Computed values

Calculations on the gas-phase dissociative ionization e⁻ + CoCp(PH3) → CoCp + PH3⁺ + 2 e⁻ with B2GP-PLYP-D3(BJ)//ωB97X-D3(BJ) (remark: not checked against measurements) yield a 0 K thermochemical threshold energy of 11.39 eV.
With r2SCAN-D4//ωB97X-D3(BJ), we obtain for the gas-phase dissociative electron attachment e⁻ + SiH3(NHMe) → SiH3 + NHMe⁻ (remark: not checked against measurements) a 0 K thermochemical threshold energy of 3.47 eV.
With B2GP-PLYP-D3(BJ)//ωB97X-D3(BJ), we obtain for the gas-phase dissociative ionization e⁻ + GeMe(OH)3 → Ge(OH)3⁺ + CH3 + 2 e⁻ (remark: not checked against measurements) a 0 K thermochemical threshold energy of 11.10 eV.
With ωB97M-V//ωB97X-D3(BJ), we obtain for the gas-phase dissociative ionization e⁻ + AlH2(NHMe) → AlH(NHMe)⁺ + H + 2 e⁻ (remark: not checked against measurements) a 0 K thermochemical threshold energy of 10.33 eV.
With r2SCAN-D4//ωB97X-D3(BJ), we obtain for the gas-phase dissociative ionization e⁻ + Rh(NH2)(chd) → Rh(chd) + NH2⁺ + 2 e⁻ (chd: 1,3-cyclohexadiene) (remark: not checked against measurements) a 0 K thermochemical threshold energy of 14.73 eV.
Calculations on the gas-phase dissociative ionization e⁻ + TiMeF3 → TiMeF2 + F⁺ + 2 e⁻ with B2GP-PLYP-D3(BJ)//ωB97X-D3(BJ) (remark: not checked against measurements) yield a 0 K thermochemical threshold energy of 23.40 eV.
With ωB97M-V//ωB97X-D3(BJ), we obtain for the dissociative attachment process e + HfBr$_3$ → Br + HfBr$_2$⁻ in the gas phase (remark: not checked against measurements) a 0 K thermochemical threshold energy of 2.93 eV.
Calculations on the gas-phase dissociative electron attachment e⁻ + SbMe2(NCO) → SbMe(NCO)⁻ + CH3 with CCSD(T)//ωB97X-D3(BJ) (remark: not checked against measurements) yield a 0 K thermochemical threshold energy of 0.95 eV.
Calculations on the gas-phase DEA pathway of GaCl$_2$(NH$_3$) with GaCl$_2$⁻ as the ionic fragment and NH$_3$ as the neutral fragment with B2GP-PLYP-D3(BJ)//ωB97X-D3(BJ) (remark: not checked against measurements) yield a 0 K thermochemical threshold energy of -2.10 eV.
With PBE0-D3(BJ)//ωB97X-D3(BJ), we obtain for the gas-phase dissociative ionization e⁻ + Si(OMe)3(OPh) → Si(OMe)3⁺ + OPh + 2 e⁻ (remark: not checked against measurements) a 0 K thermochemical threshold energy of 10.51 eV.
Calculations on the gas-phase dissociative ionization e⁻ + Mo(CO)4(PMe3) → Mo(CO)4 + PMe3⁺ + 2 e⁻ with r2SCAN-D4//ωB97X-D3(BJ) (remark: not checked against measurements) yield a 0 K thermochemical threshold energy of 9.39 eV.
Calculations on the gas-phase dissociative ionization e⁻ + ZrCl4(OH2) → ZrCl3(OH2) + Cl⁺ + 2 e⁻ with PBE0-D3(BJ)//ωB97X-D3(BJ) (remark: not checked against measurements) yield a 0 K thermochemical threshold energy of 17.69 eV.
Calculations on formation of a rearranged HSO$_2$⁺ ion via e⁻ + SO$_2$H$_2$ → HSO$_2$⁺ + H + 2e⁻ in the gas phase with PBE0-D3(BJ)//ωB97X-D3(BJ) (remark: not checked against measurements) yield a 0 K thermochemical threshold energy of 10.94 eV.
Calculations on electron-impact ion-pair formation from gas-phase La(SH)$_2$ yielding La(SH)⁺ and SH⁻ with ωB97M-V//ωB97X-D3(BJ) (remark: not checked against measurements) yield a 0 K thermochemical threshold energy of 7.06 eV.
With B2GP-PLYP-D3(BJ)//ωB97X-D3(BJ), we obtain for the gas-phase dissociative ionization e⁻ + PdBr → Pd⁺ + Br + 2 e⁻ (remark: not checked against measurements; includes a large, rough spin-orbit shift) a 0 K thermochemical threshold energy of 10.65 eV.
With r2SCAN-D4//ωB97X-D3(BJ), we obtain for the gas-phase dissociative electron attachment e⁻ + Si(nPr)(OMe)2 → Si(nPr)(OMe)⁻ + OCH3 (remark: not checked against measurements) a 0 K thermochemical threshold energy of 3.05 eV.
Calculations on the electron-attachment-induced cleavage of vapor-phase MnCl$_2$ into neutral MnCl and the atomic chlorine anion with PBE0-D3(BJ)//ωB97X-D3(BJ) (remark: not checked against measurements) yield a 0 K thermochemical threshold energy of 0.96 eV.
Calculations on gas-phase dissociative attachment (e + Ir(O$_2$CH)$_2$ → O$_2$CH⁻ + Ir(O$_2$CH)) with ωB97M-V//ωB97X-D3(BJ) (remark: not checked against measurements; a ground state's spin is unsure) yield a 0 K thermochemical threshold energy of 1.55 eV.
Calculations on the dissociative (e,2e) reaction of gas-phase AlH(NiPr$_2$) leading to neutral Al(NiPr$_2$) and the H⁺ ion with r2SCAN-D4//ωB97X-D3(BJ) (remark: not checked against measurements) yield a 0 K thermochemical threshold energy of 15.57 eV.
With r2SCAN-D4//ωB97X-D3(BJ), we obtain for the gas-phase dissociative ionization e⁻ + Si(allyl)H3 → SiH3 + allyl⁺ + 2 e⁻ (remark: not checked against measurements) a 0 K thermochemical threshold energy of 10.97 eV.
Calculations on the gas-phase dissociative electron attachment e⁻ + WOF → WO⁻ + F with r2SCAN-D4//ωB97X-D3(BJ) (remark: not checked against measurements) yield a 0 K thermochemical threshold energy of 5.16 eV.
With ωB97M-V//ωB97X-D3(BJ), we obtain for dissociative ionization of gaseous PH$_2$(OH) by electron impact to give PH$_2$ + OH⁺ + 2 e⁻ (remark: not checked against measurements) a 0 K thermochemical threshold energy of 16.79 eV.
Calculations on the gas-phase dissociative ionization e⁻ + SiF4(PMe3) → SiF3(PMe3)⁺ + F + 2 e⁻ with PBE0-D3(BJ)//ωB97X-D3(BJ) (remark: not checked against measurements) yield a 0 K thermochemical threshold energy of 11.19 eV.
With B2GP-PLYP-D3(BJ)//ωB97X-D3(BJ), we obtain for the gas-phase ion-pair formation e⁻ + SbEt2 → SbEt⁻ + C2H5⁺ + e⁻ (remark: not checked against measurements) a 0 K thermochemical threshold energy of 9.17 eV.